| Crystal | Case | Theory | Remark | q_IAO(Zr) in the ground state [e] |
|---|---|---|---|---|
| Hf0.5Zr0.5O2 on SiO2/Si(001) | Zr atom (bonded to 7 O at 2.03 to 2.36 Å; 3.0 Å into the amorphous Hf0.5Zr0.5O2 from the SiO2/Hf0.5Zr0.5O2 interface nearest the channel's lower face) in a stack | DFT-HSE06 | one small model of the interface | 1.63 |